Q: What does LAK on r2SCAN geometries give for an O atom (bonded to 1 In, 1 Ga and 1 Zn; to 1 In, 1 Ga and 2 Zn without the defect; 2.80 Å from the defect) at an O vacancy holding two H (charge 0; as two H on metals; the missing O was bonded to 2 Ga and 2 Zn; nearest metals Ga at 1.8 Å, Zn at 2.1 Å, Ga at 2.7 Å, Zn at 2.7 Å and Zn at 3.6 Å) in amorphous InGaZnO4 of low density (5.24 g/cm³) (remark: such values missed their lab check; a learned potential made the glass; includes a lasting rearrangement of the glass)?
A: The ¹⁷O quadrupole coupling C_Q (eQV_zz/h) is 4.53 MHz.

Q: What does a collision-limit estimate on PBE0-D3(BJ) give for the gas-phase reaction AsMe2(OSiMe3) → AsMe2 + OSiMe3 (remark: not checked against measurements)?
A: The log10(k∞,max/s⁻¹) at 200 °C is -19.6, the log10(k∞,max/s⁻¹) at 300 °C is -12.8 and the log10(k∞,max/s⁻¹) at 400 °C is -8.1.

Q: What does PBE0-D3(BJ) on r2SCAN+rVV10 geometries give for one Ne atom in vitreous HfSiO4 (most stable site in a single supercell, center 3.07 Å from the nearest unperturbed host atom, shortest guest–host distance d(Ne–O) = 3.09 Å) (remark: not checked against measurements; a learned potential made the glass)?
A: The dissolution energy (referenced to the free gas, negative if favorable) is -0.11 eV.

Q: What does r2SCAN+rVV10 give for monoclinic (P21/c) ZrO2 with Sr on 3.12% of the cation sites and W on 3.12% of the cation sites (stress-free, one quasi-random Zr30SrWO64 cell)?
A: The average low-frequency dielectric constant at constant strain is 20.7, the lowest principal clamped static permittivity ε^S is 16.7, the ε_2^S (static, ε_1^S ≤ ε_2^S ≤ ε_3^S, principal values) is 21.8 and the largest principal low-frequency dielectric constant, clamped (fixed strain) is 23.5.

Task: estimate the harmonic transition-state theory on rev-vdW-DF2 result for the splitting of surface-bound SiBrI into surface-bound SiBr and one iodine adatom on the silicon/titanium-terminated (131) face of C54 TiSi2 (a-axis shortest, c-axis longest) (remark: this method missed its lab check on barriers; a lower path, on which other bonds change too, may exist; the barrier may be far too high, as the path may not begin at the reactant's lowest pose; the path may not begin at the reactant's pose).
Answer: 300 °C reverse rate constant per site at unit coverages, log10(k/s⁻¹) 6.1

Q: What does RPBE ΔSCF on r2SCAN+rVV10 geometries give for a surface Mo atom (bonded to 10 Mo, and to C of the adsorbate; level with the adsorbate-free surface's top heavy atom) beside intact adsorbed Ta(NMe2)5 on uncovered (110) face of molybdenum (surface coverage 0.89 nm⁻²) (remark: its lab check passed, but had no case like this; partly dissociated, with a bond stretched by over 18%; at best metastable, as a reacted form is lower)?
A: The binding energy of the Mo 3d5/2 photoemission line (zero at the Fermi level, calibrated using one measured line) is 227.67 eV and the ΔBE(Mo 3d5/2) vs. the substrate peak is -0.22 eV.

Task: estimate the r2SCAN+rVV10//rev-vdW-DF2 result for Mo(PF3)4 adsorbed on the (110) facet of Mo5Si3 with Si as the terminating layer (remark: the same calculation in rev-vdW-DF2 missed its lab check; some starts fell apart, so it may be short-lived).
Answer: formation energy referenced to solid Mo and gas-phase HF, PH3 and H2 -9.81 eV

Q: What does one-shot HSE06 on r2SCAN+rVV10 orbitals and geometries give for a free-standing (111) film of 4 cation layers cut from polar orthorhombic (Pca21) Hf0.5Zr0.5O2 (polar axis c, Hf and Zr in alternate planes, 1×2 cell, with 1 × (O²⁻ added on the positive face and O²⁻ taken off on the negative face) per 91 Å² cell) (remark: not checked against measurements; the k-mesh can miss a band edge)?
A: The ionization energy (IE) of the surface toward which the polarization points is 7.76 eV, the IP on the negative side of the polarization is 7.58 eV, the E_vac − E_CBM at the positive polar face is 2.33 eV, the electron affinity E_vac − E_C on the side with negative bound polarization charge is 2.15 eV and the computed E_g (counting any surface states) is 5.43 eV.

Q: What does HSE06 on r2SCAN geometries give for a Ga atom (bonded to 4 O; 3.91 Å from the defect) at interstitial H (charge -1; as H on metal; nearest metals Zn at 1.7 Å, Zn at 1.7 Å, Zn at 2.4 Å, Zn at 3.1 Å and In at 3.1 Å) in amorphous oxide with a metal composition of In:Ga:Zn = 1:3:2 (remark: such values missed their lab check; a learned potential made the glass; usually not the lowest form at this charge)?
A: The ⁷¹Ga C_Q is 16.5 MHz.

Q: What does r2SCAN+rVV10 give for the polar Pca2₁ phase of Hf0.5Zr0.5O2 with 3.12 cat.% C (0 GPa, Zr16Hf15CO64 quasirandom supercell, single configuration) (remark: not checked against measurements)?
A: The Hill-averaged bulk modulus is 211 GPa and the Hill-averaged shear modulus is 107 GPa.

Task: estimate the optB88-vdW//rev-vdW-DF2 result for Ta(NH)Br4* + H* → Ta(NH)Br3* + HBr* on the N-terminated ε-TaN(10-11) surface (remark: this method puts whole depositions too far uphill).
Answer: Δ_rE for separately adsorbed species 1.73 eV

Q: What does transition-state theory on r2SCAN+rVV10 give for the reaction Si-H* + HfCl4 → Si-Cl* + HfHCl3 (ligand's swap with surface hydrogen) on H-terminated Si(100)-(2×1) with one H per dimer atom (in-plane supercell area 1.18 nm²) (remark: not checked against measurements; the products lie above the transition state)?
A: The log10 of the rate constant in s⁻¹ from the adsorbed state at 300 °C is 2.1 and the log10 of the rate constant in s⁻¹ from the adsorbed state at 400 °C is 3.6.

Task: estimate the HSE06 ΔSCF on r2SCAN geometries result for a carbon dopant on a silicon site adjacent to a carbon dopant on a silicon site in β-silicon nitride (P63/m, no. 176) (charge -2, atom: N with 2 C at 1.45 Å and 1 Si at 1.79 Å, 1.5 Å from the defect) (remark: such values missed their lab check).
Answer: N 1s core-level shift relative to the same site in the perfect crystal -0.12 eV and N 1s core-level binding energy shift relative to the average over N sites in the perfect crystal -0.02 eV

Q: What does HSE06 hybrid DFT give for Nb on S's site in free-standing monolayer 2H-WS2 (remark: a lower bound, as the guest's own compounds aren't counted; not checked against measurements)?
A: The defect formation energy in the neutral charge state, W-rich limit, bulk bcc Nb as the Nb reservoir is 3.05 eV and the defect formation energy in the neutral charge state, S-rich limit, bulk bcc Nb as the Nb reservoir is 4.42 eV.

Q: What does LDA on r2SCAN+rVV10 geometries give for a 180° ferroelectric domain wall lying in the (31-40) plane of wurtzite ZnO (IDB* structure, kink-kink separation 3.5 cells, kink-mediated wall motion using the existing kinks, ε_biax = -2% (⊥ polar axis)) (remark: not checked against measurements)?
A: The domain wall energy is 238.4 mJ/m² and the energy barrier for domain-wall motion by one step, per unit area is 93.5 mJ/m².

Q: What does ωB97M-V//ωB97X-D3(BJ) give for the gas-phase release of a singly charged fluorine cation from BaF2⁺ to form BaF (remark: not checked against measurements)?
A: The energy of dissociation at 0 K is 13.45 eV.

Q: What does GGA-PBEsol give for tetragonal WSi2 (I4/mmm) (remark: not checked against measurements)?
A: The (ħω_p,a)² is 7.02 eV² and the cc component of the squared intraband plasma frequency, (ħω_p,cc)² is 9.35 eV².

Task: estimate the HSE06 hybrid DFT result for wurtzite GaN doped with 8.33% Dy on the cation sites (0 GPa, Ga44Dy4N48 quasirandom supercell, single configuration) (remark: not checked against measurements).
Answer: v_L along c at constant D 7.34 km s⁻¹

Q: What does r2SCAN on r2SCAN+rVV10 geometries give for 2H-MoTe2 (P63/mmc) with Ta on 12.5% of the Mo sites (1.6×10²¹ cm⁻³) (bulk layered crystal, periodic array of neutral dopants, at the undoped r2SCAN+rVV10 lattice, no spin-orbit coupling) (remark: the same calculation in HSE06 missed its lab check; the sampled k-points may miss some valleys)?
A: The hole optical mass in the jellium-doped pure host at equal carrier density is 1.44 m_e and the bare plasma energy of the undoped host with the same number of holes in jellium is 1.25 eV.

Task: estimate the ωB97M-V//ωB97X-D3(BJ) result for the gas-phase ion-pair dissociation e⁻ + TaCl4Br → TaCl4⁺ + Br⁻ + e⁻ (remark: not checked against measurements).
Answer: thermochemical onset at 0 K 6.77 eV

Task: estimate the r2SCAN-D4//ωB97X-D3(BJ) result for dissociative electron capture by gaseous Si3Cl8 to give SiCl3SiClSiCl3 + Cl⁻ (parent molecule: octachlorotrisilane) (remark: not checked against measurements).
Answer: thermochemical onset at 0 K 0.80 eV

Task: estimate the ωB97M-V//ωB97X-D3(BJ) result for the gas-phase dissociative electron attachment e⁻ + AlMe(OMe)2 → Al(OMe)2 + CH3⁻ (remark: not checked against measurements).
Answer: thermochemical onset at 0 K 3.67 eV

Q: What does HSE06-D3(BJ)//r2SCAN+rVV10 give for a neutral C atom on Si's site in clean Si(001)-(2×1) with a top layer of Sb (in-plane supercell area 2.36 nm²) (remark: r2SCAN+rVV10 missed its lab check)?
A: The third-layer segregation energy between the dimer rows, referenced to the ninth layer, negative if favourable is 0.29 eV, the energy change on moving the atom from the ninth to the third layer, beneath a dimer row is -0.72 eV, the segregation energy from the ninth to the fourth atomic layer (between the dimer rows), negative if favourable is 0.18 eV, the layer-9-to-layer-4 segregation energy, beneath-dimer-row position, negative values favour segregation is -0.47 eV and the energy of the atom in the sixth layer relative to the ninth layer is -0.04 eV.

Q: What does r2SCAN+rVV10 give for the reaction H* → H(g) (desorption of a radical) at a surface In atom on otherwise bare InP(001)-(2×4) with surface heterodimers (with a bare neighbouring P atom, 2.77 nm² surface cell)?
A: The length of the In-H bond before it breaks is 1.74 Å.

Task: estimate the r2SCAN + T-matrix and Boltzmann transport result for an interstitial hydrogen atom in 4H-silicon carbide (4H polytype, -1 charge state, free-carrier scattering neglected, directionally averaged) (remark: this method missed its lab check on dopants that give free carriers; the defect's scattering is probably a little low).
Answer: κ_ph (T = 300 K, n_def = 1 × 10¹⁷ cm⁻³) 428 W m-1 K-1, κ_L at 300 K with 1 × 10¹⁸ defects/cm³ 423 W m-1 K-1, lattice thermal conductivity at 300 K for a defect concentration of 1 × 10¹⁹ cm⁻³ 388 W m-1 K-1, lattice thermal conductivity at 300 K for a defect concentration of 1 × 10²⁰ cm⁻³ 272 W m-1 K-1 and κ_lat(300 K) at a defect concentration of 1×10²¹ cm⁻³ 135 W m-1 K-1

Q: What does r2SCAN-D4//ωB97X-D3(BJ) give for the EI fragmentation IrCl(PF3) + e⁻ → [PF3]⁺ + IrCl + 2e⁻ (gas phase) (remark: not checked against measurements)?
A: The thermochemical onset at 0 K is 13.64 eV.

Q: What does transition-state theory on PBEsol with r2SCAN+rVV10's prefactor give for an individual Al atom on the (111) surface of Au (remark: the same calculation in r2SCAN+rVV10 missed its lab check on barriers; only a scale, as the barrier is under 3 kT)?
A: The Γ_hop per path in the easiest direction at 100 °C is 2.2e+11 s⁻¹, the Γ_hop per path in the easiest direction at 250 °C is 4.9e+11 s⁻¹ and the Γ_hop per path in the easiest direction at 400 °C is 7.8e+11 s⁻¹.

Q: What does rev-vdW-DF2 give for PdO2 (P42/mnm) (remark: has imaginary modes; open d shells are described poorly without a U)?
A: The minimum O-O distance is 2.462 Å, the shortest oxygen-palladium distance is 1.979 Å and the minimum Pd-Pd distance is 3.176 Å.

Q: What does LAK on r2SCAN geometries give for an In atom (bonded to 5 O; 3.27 Å from the defect) at interstitial H (charge -1; as H on metal; nearest metals Zn at 1.6 Å, In at 2.0 Å, Zn at 3.0 Å, Ga at 3.1 Å and Zn at 3.2 Å) in amorphous oxide with a metal composition of In:Ga:Zn = 5:1:6 (remark: such values missed their lab check, which had only other elements; a learned potential made the glass; usually not the lowest form at this charge)?
A: The ¹¹⁵In NQCC (C_Q) is 339 MHz.

Q: What does PBEsol ΔSCF on r2SCAN+rVV10 geometries give for a surface Ir atom (bonded to 9 Ir, and to O of the adsorbate; level with the adsorbate-free surface's top heavy atom) beside reacted SOCl2 (split into OS (on Ir) and 2 × Cl (on Ir)) on uncovered (111) face of iridium (surface coverage 0.98 nm⁻²) (remark: other products may be lower)?
A: The binding energy of the Ir 4f7/2 photoemission line (zero at the Fermi level, calibrated using one measured line) is 60.68 eV and the ΔBE(Ir 4f7/2) vs. the substrate peak is -0.13 eV.

Task: estimate the PBEsol + defect scattering theory result for an interstitial oxygen atom in ruthenium monosilicide (Pm-3m, no. 221) (remark: not checked against measurements; may not be converged with the cell's size).
Answer: specific residual resistivity (dilute limit) 12.3 μΩ cm per at.%

Q: What does PBE0-D3(BJ) give for the gas-phase reaction AlH(CH3)Br → AlH(CH3) + Br (remark: not checked against measurements)?
A: The molar enthalpy of reaction at 298 K is 428.1 kJ/mol and the reaction entropy change, ΔS_r, at 298 K and 1 bar is 123 J/(mol K).